Computed values

Pr12Re5C15 (space group P-62m) by r²SCAN → CIE L* 71, color coordinate a* 0.00, b* (CIELAB color) 0.00, colour coordinate C* (CIELAB) 0.00